Cs2Pt3S2Se2 (Fmm2) was studied in HSE06@PBE, where its calculated bandgap equals 2.41 eV.